Simulation summary

SnAg3Ca4 (Pmm2) was studied in DFT-r2SCAN, where its NN Ag–Ag separation equals 2.88 angstrom, its NN Ag–Sn separation equals 2.96 angstrom, its NN Ca–Ag separation equals 3.14 angstrom and its NN Ca–Sn separation equals 3.21 angstrom.

Within DFT-r2SCAN, Sn2NbTi5 (I4/mmm) is found to have a NN Ti–Nb separation of 2.83 angstrom, a NN Ti–Ti separation of 2.83 angstrom and a NN Ti–Sn separation of 2.92 angstrom.

RbAuO (I4/mmm) was studied in DFT-r2SCAN, where its NN Au–O separation equals 2.03 angstrom and its NN Rb–O separation equals 2.86 angstrom.

LaNi4B (P6/mmm) was studied in DFT-r2SCAN, where its NN Ni–B separation equals 2.04 angstrom, its NN Ni–Ni separation equals 2.51 angstrom and its NN La–Ni separation equals 2.91 angstrom.